Pb23MgO24 (010) surface in #38 | r²SCAN+rVV10 | surface energy γ 0.7 J/m2
CePd7Au4 in P-1, (001) surface | RPBE | surface energy γ 0.6 J/m2
Co16CuSi15 (111) surface in #225 | DFT (r2SCAN) | surface energy γ 1.8 J/m2
KTP-type RbSnO(AsO4), (110)-oriented surface | DFT (r2SCAN) | surface energy γ 1.0 J/m2
Ba3Tc2O8 (10-11) surface in #166 | DFT (r2SCAN) (remark: may be polar) | surface energy γ 0.7 J/m2
La3IrCu5 in P-6m2, (10-12) surface | DFT (r2SCAN) | surface energy γ 1.1 J/m2
Ca2Mg2Ga15 (01-12) surface in #166 | DFT (r2SCAN) (remark: perhaps lowered by a distortion) | surface energy γ 0.5 J/m2
LaPd2Al2 (104) surface in #129 | r²SCAN+rVV10 | surface energy γ 1.5 J/m2
Sm4PdO7 (122) surface in #2 | DFT (r2SCAN) | surface energy γ 1.2 J/m2
RhGa15Ge4Sb8Te4 (001) surface in #8 | r²SCAN+rVV10 | surface energy γ 0.7 J/m2
Cu6TaNbSe8 (311) surface in #216 | DFT (r2SCAN) (remark: may be polar) | surface energy γ 0.6 J/m2
KCuZrSe3 (001) surface in #63 | DFT (r2SCAN) | surface energy γ 0.4 J/m2
CaSeO4 (001) surface in #88 | DFT (r2SCAN) | surface energy γ 0.5 J/m2
ZrNi2B2 (112) surface in #139, no spin | DFT (r2SCAN) | surface energy γ 2.4 J/m2
Zr2CoCuSn2 (213) surface in #122, no spin | DFT (r2SCAN) (remark: may be polar) | surface energy γ 1.9 J/m2
LaVGe3 (10-10) surface in #194 | r²SCAN+rVV10 | surface energy γ 1.4 J/m2